First-principles data

Formula & Space group & Method & Mean distance from Lu to its 6 nearest neighbours [Å] \\
\hline
Lu2Ti2O7 & C2/m & r²SCAN & 2.219 \\
monoclinic Lu₃S₄ & No. 12 & r²SCAN & 2.678 \\